Simulation summary

PBE predicts that RuRhCo2 (Cmmm, no. 65) (+0.8% isotropic strain within the (001) plane) has a magnetization M of 0.5 μB/atom.

PBEsol gives MgCd2Zn5S8 (P3m1) a reciprocal of the direction-averaged inverse hole effective mass of 0.531 m0.

MEAM (force field) predicts that PtCu (Pm-3m, no. 221) has a volume of 13 Å^3/atom.

PET-OMat-S (machine-learned potential) predicts that Sc2Se3 (Pnma) (+2% biaxial strain in the (100) plane) has a ΔE vs. the undeformed cell of 6.059 meV per atom and an average in-plane stress (tensile positive) of 2.188 GPa.